* selenium monosulfide in C2: r2SCAN+rVV10 highest mode slope 3.6 cm-1/GPa, highest mode Gruneisen parameter 0.08, least Gruneisen parameter of modes from 50 cm-1 -0.11, bulk modulus 13 GPa
* BiO12Sc6 in R-3: r2SCAN highest mode slope 7.8 cm-1/GPa, highest mode Gruneisen parameter 1.85, bulk modulus 156 GPa